Calculated properties

1. rhombohedral Li4ScNp3S8 (R-3m), 237Np Mössbauer spectrum: r2SCAN isomer shift against NpAl2 (Np) 19 mm/s
2. monoclinic Na3Mg2NpS6 (C2/m), 237Np Mössbauer spectrum: r2SCAN isomer shift against NpAl2 (Np) -21 mm/s
3. monoclinic Li2NpZr2S6 (C2/m), 237Np Mössbauer spectrum: r2SCAN isomer shift against NpAl2 (Np) 14 mm/s
4. Ca2YNpN4 (P2/m), 237Np Mössbauer spectrum: r2SCAN isomer shift against NpAl2 (Np) -30 mm/s
5. rhombohedral Cs4CeNp3Se8 (R-3m), 237Np Mössbauer spectrum: r2SCAN+rVV10 isomer shift against NpAl2 (Np) 25 mm/s
6. trigonal BaPtNpO6 (P312), 237Np Mössbauer spectrum: r2SCAN isomer shift against NpAl2 (Np) -59 mm/s
7. rhombohedral NaMg2NpO6 (R3), 237Np Mössbauer spectrum: r2SCAN isomer shift against NpAl2 (Np) -84 mm/s, quadrupole coupling (Np) 27.88 mm/s, field gradient Vzz (Np) 14.2 ×10²¹ V/m², field gradient's asymmetry (Np) 0.00
8. rock-salt neptunium monoselenide, 237Np Mössbauer spectrum: r2SCAN+rVV10 isomer shift against NpAl2 (Np) 30 mm/s
9. tetragonal NpIr2B2C (I4/mmm), 237Np Mössbauer spectrum: r2SCAN isomer shift against NpAl2 (Np) 13 mm/s
10. rhombohedral K4Np3VS8 (R-3m), 237Np Mössbauer spectrum: r2SCAN+rVV10 isomer shift against NpAl2 (Np) 12 mm/s
11. triclinic CsTl2NpI8 (P-1), 237Np Mössbauer spectrum: r2SCAN isomer shift against NpAl2 (Np) 2 mm/s
12. rhombohedral NaBa3NpO6 (R-3c), 237Np Mössbauer spectrum: r2SCAN isomer shift against NpAl2 (Np) -38 mm/s
13. monoclinic SrPdNpS3 (P21/m), 237Np Mössbauer spectrum: r2SCAN isomer shift against NpAl2 (Np) 10 mm/s
14. trigonal CsKNpCl6 (P-31c), 237Np Mössbauer spectrum: r2SCAN isomer shift against NpAl2 (Np) -5 mm/s
15. orthorhombic NaInNpS4 (Imma), 237Np Mössbauer spectrum: r2SCAN+rVV10 isomer shift against NpAl2 (Np) -3 mm/s
16. TlInNpBr6 (P42nm), 237Np Mössbauer spectrum: r2SCAN isomer shift against NpAl2 (Np) 0.00 mm/s
17. K4NpO2(SO4)2Cl (P2/c), 237Np Mössbauer spectrum: r2SCAN isomer shift against NpAl2 (Np) -16 mm/s
18. monoclinic GaNpSn2Br8 (P2/m), 237Np Mössbauer spectrum: r2SCAN isomer shift against NpAl2 (Np) 29 mm/s
19. monoclinic K2Dy2NpSe6 (C2/m), 237Np Mössbauer spectrum: r2SCAN+rVV10 isomer shift against NpAl2 (Np) -1 mm/s
20. rhombohedral RbCa2NpO6 (R3), 237Np Mössbauer spectrum: r2SCAN isomer shift against NpAl2 (Np) -82 mm/s, quadrupole coupling (Np) 15.08 mm/s, field gradient Vzz (Np) 7.71 ×10²¹ V/m², field gradient's asymmetry (Np) 0.00
21. monoclinic ordered Rb1.5Li0.5NpSe3 (C2/m), 237Np Mössbauer spectrum: r2SCAN+rVV10 isomer shift against NpAl2 (Np) 1 mm/s
22. tetragonal K2BaNpF8 (I-4m2), 237Np Mössbauer spectrum: r2SCAN isomer shift against NpAl2 (Np) -4 mm/s
23. monoclinic ordered Cs1.5K0.5NpSe3 (C2/m), 237Np Mössbauer spectrum: r2SCAN+rVV10 isomer shift against NpAl2 (Np) 1 mm/s
24. monoclinic Rb2Sc2NpSe6 (C2/m), 237Np Mössbauer spectrum: r2SCAN+rVV10 isomer shift against NpAl2 (Np) -2 mm/s
25. rhombohedral K4La3NpTe8 (R-3m), 237Np Mössbauer spectrum: r2SCAN+rVV10 isomer shift against NpAl2 (Np) 25 mm/s
26. rhombohedral HgIn2NpCl6 (R3), 237Np Mössbauer spectrum: r2SCAN isomer shift against NpAl2 (Np) -4 mm/s
27. rhombohedral Sr4PaNp3N8 (R-3m), 237Np Mössbauer spectrum: r2SCAN isomer shift against NpAl2 (Np) -5 mm/s
28. rhombohedral Rb3NpPu3S8 (R-3m), 237Np Mössbauer spectrum: r2SCAN+rVV10 isomer shift against NpAl2 (Np) 1 mm/s
29. monoclinic K3Np(PO4)2 (P21/m), 237Np Mössbauer spectrum: r2SCAN isomer shift against NpAl2 (Np) 35 mm/s
30. trigonal PbMgNpO6 (P-31c), 237Np Mössbauer spectrum: r2SCAN isomer shift against NpAl2 (Np) -62 mm/s
31. trigonal Cs3U2NpSe9 (P-3m1), 237Np Mössbauer spectrum: r2SCAN+rVV10 isomer shift against NpAl2 (Np) -3 mm/s
32. Rb2HgNpBr6 (R3), 237Np Mössbauer spectrum: r2SCAN isomer shift against NpAl2 (Np) -1 mm/s